Computed values

* Rb$_{2}$PuO$_{2}$Cl$_{4}$ (C2/m), (100) slab, terminated by Rb over O, from the bulk band edges: r2SCAN+rVV10 electron affinity (EA) 5.07 eV
* AgIn$_{x}$Ga$_{1-x}$Te$_{2}$ (x = 0.75) (I$\bar{4}$2d), random alloy: DFT-HSE06 computed energy band gap 1.03 eV
* MgZnSe2 (P3m1), Zn on Mg's site, in the growth that favours it most: r2SCAN+rVV10 with HSE06 band edges energy of defect formation with the Fermi level at the gap centre -0.05 eV
* Sr6YRh(BO3)6 (R-3), Sr and Y on each other's sites, charge: 0: DFT-r2SCAN energy required to interchange two atoms on nearby lattice sites 0.79 eV